Simulation summary

According to r2SCAN, Ti₄CoZn (P4/mmm, #123) has a ratio of absorption cross-section to particle volume for a small sphere suspended in water at wavelengths of 400 to 700 nm of 13 μm²/μm³ and a ratio of absorption cross-section to particle volume for a small sphere suspended in water at wavelengths of 700 to 1350 nm of 4.1 μm²/μm³.
According to r2SCAN, Ag₃Au₂Zn (Cmmm, #65) has a ratio of absorption cross-section to particle volume for a small sphere suspended in water at wavelengths of 400 to 700 nm of 30 μm²/μm³ and a ratio of absorption cross-section to particle volume for a small sphere suspended in water at wavelengths of 700 to 1350 nm of 1.0 μm²/μm³.
At the r2SCAN level, Sr₂Zn₅Ga₃ (P-4m2, #115) shows a ratio of absorption cross-section to particle volume for a small sphere suspended in water at wavelengths of 400 to 700 nm of 17 μm²/μm³ and a ratio of absorption cross-section to particle volume for a small sphere suspended in water at wavelengths of 700 to 1350 nm of 5.5 μm²/μm³.
According to r2SCAN, Sc4Co3Pd (P4/mmm) has a ratio of absorption cross-section to particle volume for a small sphere suspended in water at wavelengths of 400 to 700 nm of 15 μm²/μm³ and a ratio of absorption cross-section to particle volume for a small sphere suspended in water at wavelengths of 700 to 1350 nm of 7.4 μm²/μm³.